crystal  symmetry  system  theory  remark  result
SnMn3  Fm-3m  -4.5% uniaxial deformation along [001]  PBEsol  not the ground state; doubtful  magnetization M 0.25 μ_B/atom
GdO2  C2/m  -  r²SCAN  -  B0 150 GPa
Cu2Pt9Cr  P4/mmm  -  MACE-MPA-0 (machine-learned potential)  -  elastic tensor component C44 108.8 GPa; ν_VRH 0.335; longitudinal wave speed cL in a polycrystal 4.303 km/s; vt (polycrystal) 2.146 km/s; elastic Debye temperature θD 291.9 K
CoAgRb2Cl6  P-3m1  -  r²SCAN  -  B0 13 GPa